DFT results

Within DFT-r2SCAN, an O atom (bonded to 2 In and 1 Zn; 3.02 Å from the defect) at an O vacancy (charge 0; the missing O was bonded to 2 In and 1 Ga; nearest metals In at 1.5 Å, In at 2.0 Å, Ga at 2.9 Å, Ga at 3.2 Å and In at 3.2 Å) in amorphous InGaZnO₄ with a low mass density of 5.53 g cm⁻³ (remark: such values missed their lab check; a learned potential made the glass) is found to have a ¹⁷O C_Q of 5.19 MHz and a η (EFG) of 0.43.